BaLaAgTe3 [Pnma] was studied in HSE06 hybrid DFT, where its calculated least direct gap equals 1.57 eV. Within r2SCAN meta-GGA, the (2 1 1) facet of Ti3Nb2Mo [P21/m] is found to have a work function of 4.49 eV. Within r2SCAN meta-GGA, Mo3B2 [P4/mbm] is found to have a volume of 11.4 Å³/atom. Within r2SCAN meta-GGA, TiTa2Mo [F-43m] is found to have a volume of 16.9 Å³/atom. Ti3GaC4 [Pm-3m] was studied in r2SCAN, harmonic, where its lowest optical phonon at Γ (negative if imaginary) by r2SCAN equals 162 cm⁻¹, its highest phonon at Γ without the LO shift by r2SCAN equals 600 cm⁻¹, its lowest phonon among the waves that double the cell (negative if imaginary) by r2SCAN equals 137 cm⁻¹, its most imaginary phonon (negative, or 0 if there is none) by r2SCAN equals 0 cm⁻¹, its top of the phonon spectrum by r2SCAN equals 711 cm⁻¹ and its mean phonon frequency by r2SCAN equals 391 cm⁻¹. Mg2CdTe3 [Cc] was studied in G₀W₀@r2SCAN (with r2SCAN's spin-orbit coupling added), where its calculated least direct gap by G0W0 with spin-orbit coupling equals 2.97 eV and its calculated excess of the least direct gap over the band gap by G0W0 with spin-orbit coupling equals 0.00 eV. Within r2SCAN+U, neutral V_O in LuWO4 [P2/c] is found to have a change of the net moment by a vacancy of 2 μB. CuZr15O32 [P1] was studied in HSE06 hybrid DFT, where its calculated band gap equals 1.52 eV. The (1 0 0) facet of Ba3SrTi4O12 [I4mm] was studied in r2SCAN+rVV10, where its surface energy equals 1.51 J/m2. The (1 1 0) facet of AgCu2PS4 [Pmn21] was studied in r2SCAN meta-GGA, where its surface energy equals 0.23 J/m2. sodium metagallate (NaGaO2) [Pbca] was studied in r2SCAN meta-GGA, where its formation energy equals -2.05 eV/atom. The (1 1 -1) facet of Ba2GeP2 [P21/c] was studied in r2SCAN meta-GGA, where its surface energy equals 0.50 J/m2. Within r2SCAN meta-GGA, AuInO2 [P63/mmc] is found to have a calculated least direct gap of 1.38 eV. In experiments on PbB4O7 (Pmn21), the density is 5.85 g/cm³. Within HSE06 hybrid DFT, lead tetraborate (PbB4O7) [Pmn21] is found to have a calculated least direct gap of 6.29 eV, a calculated band gap with spin-orbit coupling of 5.06 eV, a density of 5.86 g/cm³ and an energy above competing phases of -35 meV/atom. Au2SnF8 [P-1] was studied in HSE06 hybrid DFT, where its calculated band gap equals 3.11 eV. In3GaSb4 [P-43m] was studied in HSE06+D3, where its volume equals 31.9 Å³/atom.